Relaxed structures from a DFT study of Te on Ge's site at the 30° Shockley partial in Ge (Fd-3m)

They can include metastable forms and reference structures, such as a clean host or a free molecule. Learned potentials proposed many of the starting structures, and made any amorphous part.

The defect in the dipole's cell (Ge575Te), relaxed in r2SCAN:
576
Lattice="21.4749 -19.7064 0.976 20.3655 19.7064 -0.8394 0 0 16.0607" pbc="T T T"
Ge 12.497 9.419 -0.344
Ge 28.796 10.258 -0.283
Ge 17.21 6.134 -0.164
Ge 24.204 6.118 -0.157
Ge 26.505 6.954 -0.192
Ge 19.51 9.4 -0.159
Ge 26.502 9.404 -0.218
Ge 14.83 10.24 -0.223
Ge 21.816 10.256 -0.195
Ge 14.87 12.71 -0.191
Ge 24.18 13.531 -0.153
Ge 21.943 2.85 -0.054
Ge 17.274 3.676 -0.089
Ge 24.249 3.664 -0.084
Ge 19.532 6.944 -0.142
Ge 21.867 12.712 -0.129
Ge 17.208 13.528 -0.13
Ge 24.213 15.986 -0.076
Ge 17.279 15.989 -0.038
Ge 19.614 16.826 -0.025
Ge 19.744 -0.423 0.088
Ge 15.2 0.401 0.079
Ge 22.043 0.395 0.063
Ge 12.935 -0.431 0.164
Ge 12.975 -2.9 0.294
Ge 26.889 -2.868 0.257
Ge 29.327 -6.949 0.417
Ge 10.757 -6.298 0.462
Ge 31.66 -6.086 0.525
Ge 10.746 -3.893 0.462
Ge 31.669 -3.592 0.455
Ge 8.421 -7.019 0.582
Ge 6.15 -2.887 0.704
Ge 34.037 -2.833 0.889
Ge 6.203 -0.403 0.877
Ge 3.947 0.433 0.974
Ge 41.294 -0.411 1.106
Ge 39.007 0.424 1.171
Ge 4.228 2.891 1.191
Ge 34.266 -0.385 1.348
Ge 6.595 3.689 1.269
Ge 6.643 6.155 1.361
Ge 34.563 3.769 1.494
Ge 34.587 6.207 1.538
Ge 8.991 6.941 1.577
Ge 23.131 9.318 1.647
Ge 11.338 10.271 1.639
Ge 32.26 2.997 1.715
Ge 13.696 6.129 1.748
Ge 29.968 7.008 1.67
Ge 29.956 9.446 1.695
Ge 9.602 -0.649 1.797
Ge 11.43 2.806 1.754
Ge 13.748 3.664 1.839
Ge 27.68 6.145 1.799
Ge 16.025 6.95 1.826
Ge 15.987 9.413 1.8
Ge 25.386 10.249 1.817
Ge 18.307 10.256 1.81
Ge 25.33 12.697 1.829
Ge 18.452 2.852 1.942
Ge 25.425 2.856 1.924
Ge 20.767 3.66 1.946
Ge 27.717 3.692 1.855
Ge 20.697 6.117 1.87
Ge 23.028 6.883 1.87
Ge 18.349 12.716 1.894
Ge 20.668 13.553 1.854
Ge 30.092 -0.396 2.006
Ge 25.554 0.401 2.013
Ge 20.753 16.013 1.979
Ge 23.083 16.82 1.957
Ge 16.284 -0.425 2.14
Ge 23.254 -0.423 2.058
Ge 11.751 0.384 2.146
Ge 18.584 0.399 2.095
Ge 18.762 -16.812 2.189
Ge 21.084 -15.983 2.165
Ge 21.137 -13.525 2.243
Ge 21.068 -3.693 2.206
Ge 16.422 -2.879 2.228
Ge 23.38 -2.877 2.208
Ge 16.527 -12.686 2.305
Ge 23.462 -12.708 2.257
Ge 16.528 -10.238 2.332
Ge 23.479 -10.247 2.288
Ge 18.838 -9.419 2.289
Ge 25.807 -9.433 2.336
Ge 18.815 -6.966 2.278
Ge 25.798 -6.97 2.316
Ge 21.127 -6.149 2.265
Ge 14.13 -3.713 2.298
Ge 28.084 -3.681 2.308
Ge 14.178 -6.166 2.351
Ge 28.126 -6.146 2.398
Ge 9.59 -3.005 2.437
Ge 30.402 -2.821 2.391
Ge 32.241 0.641 2.353
Ge 30.486 -10.281 2.503
Ge 11.906 -9.459 2.457
Ge 11.887 -7.021 2.482
Ge 32.836 -6.95 2.567
Ge 7.276 -6.208 2.613
Ge 7.285 -3.769 2.656
Ge 35.183 -6.158 2.782
Ge 7.579 0.384 2.797
Ge 35.238 -3.692 2.876
Ge 37.603 -2.887 2.955
Ge 2.832 -0.414 2.976
Ge 0.545 0.423 3.037
Ge 37.895 -0.431 3.172
Ge 35.637 0.403 3.272
Ge 7.798 2.832 3.257
Ge 35.698 2.887 3.447
Ge 10.168 6.077 3.62
Ge 33.434 7.012 3.567
Ge 10.167 3.583 3.69
Ge 31.102 3.882 3.69
Ge 31.099 6.288 3.691
Ge 12.502 6.937 3.729
Ge 12.501 9.421 3.677
Ge 28.811 10.239 3.737
Ge 26.526 6.953 3.822
Ge 26.507 9.4 3.82
Ge 14.836 10.245 3.806
Ge 14.858 12.717 3.832
Ge 14.937 2.842 3.89
Ge 28.875 2.885 3.86
Ge 17.261 3.654 3.933
Ge 24.257 3.662 3.933
Ge 17.181 6.113 3.856
Ge 24.225 6.119 3.88
Ge 19.522 6.883 3.888
Ge 19.272 9.322 3.867
Te 21.85 10.239 3.872
Ge 21.868 12.963 3.899
Ge 17.193 13.536 3.905
Ge 24.247 13.556 3.873
Ge 24.243 16.017 3.939
Ge 28.906 0.415 3.988
Ge 21.951 2.852 3.963
Ge 17.263 15.996 3.989
Ge 19.6 16.822 4.008
Ge 19.794 -0.42 4.091
Ge 26.642 -0.42 4.073
Ge 15.069 0.392 4.13
Ge 22.093 0.397 4.065
Ge 22.216 -16.812 4.164
Ge 17.633 -15.978 4.222
Ge 24.555 -15.986 4.185
Ge 17.594 -3.698 4.234
Ge 24.559 -3.698 4.238
Ge 19.897 -2.874 4.204
Ge 12.763 -0.463 4.243
Ge 17.671 -13.522 4.292
Ge 24.616 -13.525 4.268
Ge 19.985 -12.701 4.261
Ge 26.955 -12.715 4.335
Ge 19.994 -10.243 4.292
Ge 22.312 -9.427 4.293
Ge 15.349 -6.973 4.345
Ge 22.293 -6.97 4.281
Ge 17.653 -6.15 4.288
Ge 24.614 -6.156 4.308
Ge 12.974 -2.907 4.318
Ge 26.873 -2.868 4.277
Ge 13.075 -10.265 4.433
Ge 26.982 -10.246 4.357
Ge 15.372 -9.422 4.35
Ge 29.332 -6.949 4.431
Ge 29.32 -9.432 4.483
Ge 10.709 -6.171 4.488
Ge 31.669 -6.092 4.536
Ge 10.686 -3.71 4.496
Ge 31.687 -3.6 4.464
Ge 8.417 -7.021 4.603
Ge 6.207 -2.906 4.712
Ge 6.408 -0.443 4.822
Ge 34.073 -2.855 4.885
Ge 4.102 0.414 4.939
Ge 32.313 0.635 4.92
Ge 41.227 -0.413 5.172
Ge 38.938 0.42 5.246
Ge 4.252 2.883 5.195
Ge 34.453 -0.422 5.254
Ge 6.612 3.68 5.266
Ge 6.653 6.15 5.366
Ge 34.586 3.777 5.476
Ge 34.595 6.213 5.548
Ge 32.294 2.986 5.596
Ge 8.997 6.939 5.588
Ge 29.963 7.014 5.739
Ge 29.956 9.45 5.743
Ge 11.336 10.273 5.657
Ge 11.4 2.789 5.785
Ge 13.687 6.117 5.77
Ge 27.675 6.148 5.831
Ge 15.993 9.407 5.828
Ge 25.386 10.245 5.847
Ge 30.265 -0.371 5.913
Ge 13.731 3.646 5.862
Ge 27.71 3.695 5.866
Ge 20.702 6.119 5.92
Ge 16.02 6.941 5.855
Ge 23.033 6.883 5.894
Ge 18.312 10.25 5.929
Ge 18.358 12.711 5.902
Ge 25.323 12.692 5.889
Ge 18.459 2.852 5.959
Ge 25.42 2.857 5.952
Ge 20.772 3.661 5.962
Ge 20.677 13.554 5.971
Ge 20.763 16.014 5.997
Ge 23.095 16.823 5.974
Ge 16.323 -0.426 6.105
Ge 23.225 -0.424 6.108
Ge 18.614 0.4 6.078
Ge 25.516 0.402 6.08
Ge 23.134 9.324 6.083
Ge 18.751 -16.814 6.214
Ge 21.075 -15.982 6.188
Ge 21.064 -3.694 6.224
Ge 16.428 -2.88 6.235
Ge 23.374 -2.878 6.226
Ge 21.131 -13.523 6.262
Ge 16.533 -12.682 6.314
Ge 23.457 -12.702 6.276
Ge 16.53 -10.234 6.346
Ge 23.479 -10.241 6.304
Ge 18.839 -9.418 6.306
Ge 18.812 -6.965 6.298
Ge 25.805 -6.961 6.33
Ge 21.124 -6.149 6.283
Ge 14.137 -3.717 6.32
Ge 28.103 -3.664 6.318
Ge 11.579 0.358 6.269
Ge 11.907 -9.463 6.445
Ge 25.809 -9.427 6.353
Ge 11.892 -7.027 6.446
Ge 14.184 -6.168 6.359
Ge 28.137 -6.134 6.408
Ge 30.434 -2.803 6.392
Ge 30.487 -10.282 6.518
Ge 32.83 -6.948 6.59
Ge 7.267 -6.215 6.637
Ge 9.557 -2.995 6.589
Ge 7.262 -3.778 6.71
Ge 35.174 -6.153 6.814
Ge 35.223 -3.683 6.912
Ge 2.901 -0.41 6.934
Ge 7.394 0.42 6.928
Ge 37.581 -2.879 6.986
Ge 0.614 0.424 7.008
Ge 37.741 -0.411 7.24
Ge 9.53 -0.643 7.263
Ge 7.762 2.853 7.293
Ge 35.439 0.451 7.357
Ge 35.655 2.916 7.472
Ge 10.159 6.081 7.641
Ge 33.437 7.012 7.581
Ge 10.149 3.589 7.713
Ge 31.16 3.696 7.688
Ge 31.147 6.159 7.698
Ge 12.496 6.937 7.748
Ge 12.499 9.419 7.693
Ge 26.506 6.954 7.842
Ge 14.835 10.238 7.828
Ge 28.797 10.258 7.758
Ge 14.872 12.708 7.843
Ge 29.075 0.442 7.94
Ge 14.96 2.848 7.904
Ge 28.873 2.888 7.869
Ge 17.276 3.676 7.946
Ge 17.212 6.134 7.877
Ge 24.207 6.116 7.918
Ge 19.534 6.945 7.917
Ge 19.515 9.4 7.904
Ge 26.504 9.403 7.858
Ge 21.821 10.254 7.946
Ge 21.868 12.712 7.937
Ge 17.209 13.528 7.922
Ge 24.18 13.531 7.906
Ge 21.943 2.85 7.985
Ge 24.25 3.662 7.956
Ge 17.279 15.989 7.994
Ge 24.214 15.987 7.965
Ge 19.616 16.825 8.026
Ge 19.745 -0.424 8.12
Ge 26.769 -0.416 8.054
Ge 15.2 0.401 8.111
Ge 22.043 0.395 8.095
Ge 22.232 -16.811 8.172
Ge 17.612 -15.981 8.243
Ge 24.569 -15.987 8.19
Ge 19.888 -2.877 8.222
Ge 12.935 -0.431 8.195
Ge 17.661 -13.523 8.31
Ge 24.623 -13.527 8.276
Ge 19.978 -12.703 8.279
Ge 26.962 -12.722 8.344
Ge 19.994 -10.245 8.308
Ge 22.313 -9.426 8.31
Ge 22.298 -6.967 8.295
Ge 17.642 -6.151 8.306
Ge 24.621 -6.151 8.321
Ge 17.586 -3.696 8.252
Ge 24.566 -3.691 8.25
Ge 12.975 -2.9 8.326
Ge 26.888 -2.868 8.288
Ge 26.984 -10.251 8.37
Ge 13.058 -10.248 8.449
Ge 15.366 -9.429 8.367
Ge 15.337 -6.979 8.363
Ge 29.326 -6.948 8.448
Ge 29.319 -9.432 8.498
Ge 10.757 -6.298 8.494
Ge 10.746 -3.893 8.495
Ge 31.667 -3.592 8.488
Ge 8.421 -7.019 8.621
Ge 31.66 -6.087 8.557
Ge 6.151 -2.887 8.739
Ge 34.037 -2.833 8.921
Ge 6.204 -0.403 8.908
Ge 3.948 0.433 9.008
Ge 41.294 -0.411 9.143
Ge 39.007 0.424 9.203
Ge 4.228 2.891 9.223
Ge 6.596 3.689 9.301
Ge 34.266 -0.385 9.38
Ge 6.643 6.156 9.392
Ge 34.563 3.769 9.524
Ge 34.587 6.207 9.569
Ge 8.991 6.941 9.608
Ge 32.261 2.997 9.746
Ge 29.966 7.009 9.702
Ge 29.959 9.446 9.733
Ge 11.337 10.272 9.674
Ge 9.602 -0.65 9.83
Ge 11.432 2.808 9.787
Ge 13.703 6.132 9.781
Ge 27.677 6.148 9.838
Ge 16.02 9.42 9.843
Ge 13.751 3.667 9.872
Ge 27.716 3.694 9.887
Ge 20.713 6.125 9.926
Ge 23.025 6.945 9.91
Ge 16.031 6.956 9.867
Ge 23.02 9.399 9.914
Ge 18.346 10.243 9.902
Ge 25.325 10.233 9.859
Ge 18.372 12.703 9.925
Ge 25.327 12.681 9.885
Ge 20.694 13.53 9.947
Ge 30.092 -0.396 10.037
Ge 25.555 0.399 10.045
Ge 18.457 2.855 9.976
Ge 25.427 2.854 9.961
Ge 20.769 3.669 9.98
Ge 20.757 15.989 10.017
Ge 23.078 16.817 9.997
Ge 23.254 -0.424 10.089
Ge 18.586 0.402 10.127
Ge 18.762 -16.812 10.22
Ge 21.083 -15.983 10.196
Ge 21.068 -3.694 10.237
Ge 23.379 -2.877 10.238
Ge 16.286 -0.423 10.171
Ge 11.751 0.384 10.177
Ge 21.136 -13.525 10.273
Ge 16.527 -12.686 10.336
Ge 23.462 -12.707 10.288
Ge 23.478 -10.247 10.318
Ge 18.838 -9.42 10.319
Ge 18.815 -6.966 10.309
Ge 25.797 -6.969 10.346
Ge 21.127 -6.149 10.295
Ge 14.131 -3.712 10.329
Ge 28.084 -3.681 10.338
Ge 16.423 -2.878 10.259
Ge 16.529 -10.238 10.362
Ge 25.806 -9.433 10.366
Ge 14.178 -6.165 10.381
Ge 28.125 -6.146 10.428
Ge 30.4 -2.82 10.423
Ge 32.24 0.641 10.384
Ge 30.485 -10.28 10.535
Ge 11.908 -9.459 10.49
Ge 11.889 -7.021 10.514
Ge 9.588 -3.006 10.469
Ge 32.838 -6.949 10.6
Ge 7.266 -6.211 10.647
Ge 7.284 -3.773 10.691
Ge 35.186 -6.159 10.817
Ge 7.577 0.38 10.832
Ge 35.238 -3.692 10.908
Ge 37.604 -2.89 10.989
Ge 2.83 -0.418 11.009
Ge 0.547 0.425 11.07
Ge 37.895 -0.433 11.204
Ge 35.638 0.403 11.303
Ge 7.797 2.829 11.289
Ge 35.698 2.886 11.477
Ge 33.434 7.012 11.597
Ge 10.166 3.583 11.721
Ge 31.103 3.882 11.72
Ge 10.168 6.078 11.651
Ge 31.099 6.288 11.721
Ge 12.506 9.422 11.708
Ge 12.502 6.938 11.76
Ge 26.491 9.414 11.849
Ge 14.842 10.244 11.837
Ge 28.8 10.238 11.767
Ge 14.946 2.851 11.922
Ge 28.875 2.885 11.89
Ge 17.211 6.133 11.889
Ge 24.208 6.129 11.908
Ge 19.532 6.952 11.917
Ge 26.511 6.964 11.852
Ge 19.521 9.411 11.901
Ge 21.838 10.241 11.903
Ge 14.868 12.715 11.863
Ge 21.866 12.7 11.931
Ge 17.206 13.527 11.934
Ge 24.183 13.523 11.903
Ge 28.906 0.416 12.019
Ge 21.953 2.853 11.993
Ge 17.268 3.673 11.962
Ge 24.255 3.673 11.962
Ge 17.268 15.988 12.02
Ge 24.232 15.982 11.969
Ge 19.604 16.818 12.039
Ge 19.795 -0.419 12.121
Ge 26.642 -0.422 12.103
Ge 22.094 0.399 12.096
Ge 22.216 -16.812 12.195
Ge 24.554 -15.985 12.216
Ge 19.897 -2.874 12.234
Ge 15.073 0.399 12.159
Ge 17.632 -15.978 12.253
Ge 17.671 -13.522 12.322
Ge 24.615 -13.525 12.298
Ge 19.985 -12.701 12.291
Ge 19.994 -10.244 12.322
Ge 22.312 -9.428 12.324
Ge 22.293 -6.97 12.311
Ge 17.654 -6.15 12.319
Ge 24.613 -6.156 12.338
Ge 17.596 -3.698 12.265
Ge 24.559 -3.699 12.268
Ge 12.976 -2.903 12.348
Ge 26.873 -2.869 12.308
Ge 12.766 -0.458 12.273
Ge 26.954 -12.714 12.365
Ge 26.98 -10.246 12.386
Ge 15.374 -9.421 12.381
Ge 15.349 -6.973 12.375
Ge 13.078 -10.266 12.463
Ge 29.316 -9.431 12.513
Ge 29.332 -6.949 12.462
Ge 10.708 -6.17 12.518
Ge 10.688 -3.708 12.527
Ge 31.687 -3.599 12.493
Ge 8.417 -7.022 12.634
Ge 31.668 -6.091 12.567
Ge 6.191 -2.919 12.742
Ge 34.072 -2.855 12.917
Ge 6.401 -0.454 12.853
Ge 4.099 0.412 12.97
Ge 32.313 0.635 12.95
Ge 41.227 -0.418 13.202
Ge 4.25 2.881 13.225
Ge 34.453 -0.422 13.284
Ge 38.94 0.419 13.276
Ge 6.609 3.68 13.296
Ge 6.652 6.149 13.396
Ge 34.587 3.777 13.506
Ge 32.295 2.986 13.626
Ge 34.595 6.213 13.578
Ge 8.996 6.94 13.617
Ge 11.333 10.274 13.684
Ge 11.399 2.791 13.816
Ge 13.691 6.119 13.799
Ge 29.961 7.015 13.768
Ge 29.957 9.45 13.766
Ge 30.265 -0.372 13.942
Ge 13.731 3.649 13.891
Ge 27.709 3.698 13.895
Ge 20.714 6.126 13.923
Ge 27.67 6.151 13.852
Ge 16.022 6.948 13.876
Ge 23.025 6.945 13.91
Ge 16.016 9.414 13.851
Ge 23.015 9.399 13.886
Ge 18.343 10.237 13.897
Ge 25.321 10.229 13.864
Ge 18.376 12.698 13.931
Ge 25.32 12.676 13.892
Ge 20.699 13.529 13.939
Ge 18.461 2.856 13.985
Ge 25.42 2.856 13.975
Ge 20.772 3.671 13.988
Ge 20.765 15.988 14.02
Ge 23.089 16.818 13.995
Ge 16.324 -0.424 14.134
Ge 23.225 -0.425 14.137
Ge 18.614 0.403 14.106
Ge 25.516 0.402 14.108
Ge 18.751 -16.815 14.244
Ge 21.074 -15.981 14.218
Ge 21.131 -13.523 14.292
Ge 16.533 -12.682 14.345
Ge 23.457 -12.702 14.307
Ge 23.479 -10.241 14.335
Ge 18.84 -9.418 14.337
Ge 18.813 -6.965 14.329
Ge 21.125 -6.149 14.314
Ge 14.138 -3.715 14.35
Ge 21.065 -3.695 14.254
Ge 28.104 -3.664 14.348
Ge 16.428 -2.879 14.265
Ge 23.374 -2.878 14.257
Ge 11.578 0.36 14.299
Ge 16.531 -10.235 14.377
Ge 25.809 -9.427 14.383
Ge 25.805 -6.961 14.36
Ge 14.184 -6.167 14.389
Ge 28.136 -6.134 14.439
Ge 30.434 -2.803 14.422
Ge 30.485 -10.282 14.546
Ge 11.908 -9.462 14.474
Ge 11.893 -7.027 14.475
Ge 32.831 -6.947 14.618
Ge 9.554 -2.995 14.617
Ge 7.258 -6.218 14.664
Ge 7.26 -3.782 14.736
Ge 35.175 -6.152 14.839
Ge 35.224 -3.684 14.941
Ge 37.582 -2.88 15.012
Ge 2.9 -0.416 14.963
Ge 0.615 0.425 15.034
Ge 7.391 0.416 14.955
Ge 9.529 -0.643 15.291
Ge 37.742 -0.412 15.269
Ge 7.759 2.85 15.321
Ge 35.44 0.451 15.387
Ge 35.656 2.916 15.502
Ge 33.437 7.012 15.61
Ge 10.145 3.589 15.743
Ge 31.16 3.696 15.717
Ge 10.157 6.081 15.669
Ge 31.147 6.158 15.725
Ge 12.494 6.937 15.774
Ge 14.959 2.848 15.932
Ge 28.873 2.888 15.896
Ge 29.075 0.442 15.97
Ge 26.769 -0.416 16.084
Ge 22.232 -16.811 16.201
Ge 24.568 -15.987 16.219
Ge 17.612 -15.981 16.273
Ge 17.661 -13.523 16.34
Ge 24.623 -13.526 16.306
Ge 19.979 -12.702 16.309
Ge 19.995 -10.245 16.339
Ge 22.313 -9.426 16.341
Ge 22.299 -6.967 16.326
Ge 17.642 -6.15 16.336
Ge 17.586 -3.696 16.282
Ge 24.567 -3.691 16.281
Ge 19.888 -2.876 16.251
Ge 26.962 -12.722 16.374
Ge 26.984 -10.251 16.4
Ge 15.366 -9.429 16.397
Ge 15.337 -6.979 16.393
Ge 24.621 -6.151 16.352
Ge 13.057 -10.248 16.478
Ge 29.319 -9.432 16.527
